Ru (P63/mmc), S trapped at a vacancy, S next to 9 Ru by RPBE on rescaled r²SCAN geometries (remark: not checked against measurements; the small cell strains the interstitial, raising its energy) => binding energy of interstitial S to the vacancy (positive if they attract, without zero-point energy) 4.57 eV, binding energy of interstitial S to the vacancy (positive if they attract, with zero-point energy from r2SCAN) 4.63 eV
ordered In0.125Al0.875N (Cm), In-site vanadium, alloy with an ordered atomic arrangement by DFT-HSE06 (remark: this method missed its lab check) => highest stable charge 2 e, lowest stable charge 0.00 e
a-GaZnO (Ga:Zn = 1:1), Zn atom (neighbours O at 1.91, 1.94, 1.98 and 2.14 Å; nearest metal Ga at 2.76 Å; 2.2 Å from the defect) at interstitial H (charge +1; as a hydroxyl; nearest metals Zn at 2.2 Å, Zn at 2.5 Å, Ga at 2.7 Å, Zn at 2.7 Å and Ga at 2.8 Å) by LAK on r²SCAN geometries (remark: such values missed their lab check; a learned potential made the glass; includes a lasting rearrangement of the glass) => quadrupole coupling C_Q of ⁶⁷Zn 27.1 MHz, field-gradient asymmetry η 0.81
gas-phase dissociation P(NEtMe)2(OH) → P(NEtMe)2 + OH by B2GP-PLYP-D3(BJ)//ωB97X-D3(BJ) (remark: not checked against measurements) => bond dissociation energy at 0 K 4.09 eV
ferroelectric orthorhombic (Pca2_1) HfO2(111) sandwiched between short-circuited Ag(111) electrodes, 6 cation planes thick, fcc Ag strained to fit the film, abrupt single-domain model, polarization counted from cubic fluorite, at the interface that the polarization points toward by r²SCAN+rVV10 (remark: not checked against measurements; the electrode is strained by up to 7.0%; an electrode reconstructed) => distance from the film's outermost cations to the electrode's first plane 3.36 Å, buckling of the electrode's first plane 1.89 Å, Bader charge of the nearer half of the electrode -0.62 e/nm², mean Bader charge of the film's outermost O -1.31 e, greatest height of the film's O beyond its outermost cations 0.87 Å
C-type Y2O3, Al–Al complex (AlY–AlY), charge -1, spin 1/2, on the Y site with 6 O at a mean 2.28 Å and the Y site with 6 O at a mean 2.28 Å, about C1 symmetry, nucleus: Y with 6 O at 2.23 to 2.39 Å, 3.76 Å from the atom with the most spin by PBEsol on HSE06 geometries (remark: hardly checked against measurements for such a metal; the orbital term is left out, and may be large; the isotropic part lacks core polarization) => isotropic ⁸⁹Y hyperfine coupling a -41.6 MHz, axial ⁸⁹Y hyperfine coupling b (A∥ = a + 2b) -3.64 MHz
clean GaSb (110), reaction Al(CH3)3(g) → Al(CH3)2* + CH3* (dissociative adsorption; Al(CH3)2 goes to the Sb atom and CH3 to the Ga atom) at two bonded surface atoms (bare Ga and bare Sb), lateral cell area of 1.58 nm² by transition-state theory on ωB97M-V//r²SCAN+rVV10 (remark: r2SCAN+rVV10 missed its lab check on barriers) => log10 of the rate of crossing the barrier in s⁻¹ (from the gas at 1 Torr, per free site, 550 °C) 3.9, log10 of the rate of crossing the barrier in s⁻¹ (from the gas at 1 Torr, per free site, 700 °C) 3.3, log10 of the rate constant of crossing the barrier in s⁻¹ (from the adsorbed state, 400 °C) 12.0, log10 of the rate constant of crossing the barrier in s⁻¹ (from the adsorbed state, 550 °C) 12.1, log10 of the rate constant of crossing the barrier in s⁻¹ (from the adsorbed state, 700 °C) 12.2
a-InGaO (In:Ga = 1:2), Ga atom (neighbours O at 1.82, 1.84, 1.85 and 1.87 Å; nearest metal Ga at 3.01 Å; 2.05 Å from the defect) at an O vacancy (charge +2; the missing O was bonded to 1 In and 2 Ga; nearest metals Ga at 2.0 Å, Ga at 2.1 Å, In at 2.2 Å, Ga at 3.3 Å and Ga at 3.5 Å) by r²SCAN ΔSCF (remark: not checked against measurements; a learned potential made the glass; without the cell's charged background, about 0.2 eV higher per unit of positive charge) => core-level Ga 2p binding-energy shift (relative to its element's mean in the defect-free film) 0.44 eV
an extra Mo atom in amorphous SiOₓ with x = 1.75, charge +1, mean over cells by DFT-r2SCAN (remark: the glass is a bond-switching model) => net spin moment (at the transition state of migration) 5 μB, distance from Mo to its nearest atom (at the transition state of migration) 2.30 Å, strain energy of the glass (at the transition state of migration) 0.51 eV
a-Al2O3 on a-InGaZn4O7, Zn atom (bonded to 4 O at 1.94 to 2.14 Å; 2.8 Å from the defect's centre; 0.4 Å into the amorphous InGaZn4O7 from the interface) at an O vacancy with added F (charge +1; 1.0 Å into the amorphous InGaZn4O7 from the interface) in a stack by r²SCAN ΔSCF on HSE06 geometries (remark: atoms' shifts narrowly missed their lab check; one small model of the interface; includes a wider rearrangement of the stack) => core-level Zn 2p binding-energy shift (relative to the mean line inside the amorphous InGaZn4O7 without the defect) 1.15 eV
diamond (C), substitutional Zr (ZrC), charge -1, spin 1/2, about D2d symmetry, nucleus: C with 4 C at 1.49 to 1.57 Å, 2.58 Å from the atom with the most spin, mean of 4 alike by PBEsol on HSE06 geometries => isotropic ¹³C hyperfine coupling a -2.07 MHz, axial ¹³C hyperfine coupling b (A∥ = a + 2b) 0.52 MHz, net spin on the atom (in its Voronoi cell) 0.006 electrons
aqueous-phase oxidation of Si(SiH3)F2-SiH3 (a model cluster for silicon) by HO2⁻ at the Si-Si bond, explicit solvation by 6 extra waters, 1 molar etchant, oxidation in more than one elementary step by r²SCAN-D4/SMD//B3LYP-D4 (remark: this method missed its lab check; another of the molecules may react from a side branch more easily) => Gibbs energy barrier at 25 °C (largest rise from the reactants or any minimum reached first) 21.5 kJ/mol, log10 of the Eyring rate per bond in s⁻¹ (25 °C, 1 mol/L of etchant) 9.0
a-InZnO (In:Zn = 1:5), O atom (bonded to 4 Zn at 1.92 to 2.03 Å) (the lower in coupling of 2 such), defect-free, melt-quenched sample 3 by r²SCAN with semicore states (remark: such values missed their lab check; a learned potential made the glass; the sign means little, as η is near 1) => quadrupole coupling C_Q of ¹⁷O -1.63 MHz
bulk InN (P63mc) in which silicon occupies 6.25% of the indium positions (impurity density 2.0×10²¹ cm⁻³), periodically repeated neutral dopants, lattice constants fixed at the undoped r2SCAN values, no SOC by HSE06 on r²SCAN geometries (remark: this method missed its lab check) => calculated change in the band gap (undoped host with as many electrons in jellium) -0.182 eV, rise of the absorption edge (undoped host with as many electrons in jellium) 2.281 eV, optical effective mass (undoped host with as many electrons in jellium) 0.514 m_e, unscreened plasma energy (undoped host with as many electrons in jellium) 2.32 eV
F-43m AlP host with tellurium incorporated at 1.56% of the phosphorus lattice positions (3.8×10²⁰ cm⁻³), periodically repeated neutral dopants, lattice constants fixed at the undoped r2SCAN values, no SOC by TASK on r²SCAN geometries (remark: not checked against measurements) => Fermi level above the conduction band edge (undoped host with as many electrons in jellium) 0.247 eV
a-InGaZnO (In:Ga:Zn = 2:3:1), In atom (bonded to 5 O; 3.14 Å from the defect) at interstitial H (charge -1; as a hydroxyl; nearest metals Ga at 2.4 Å, Ga at 2.8 Å, Zn at 2.8 Å, In at 2.9 Å and In at 3.1 Å) by DFT-r2SCAN (remark: such values missed their lab check, which had only other elements; a learned potential made the glass; it may ionize in a larger cell; metals trap two of the electrons, and in HSE06 such forms are almost never as stable as charge +1; includes a lasting rearrangement of the glass) => quadrupole coupling C_Q of ¹¹⁵In 129 MHz, field-gradient asymmetry η 0.18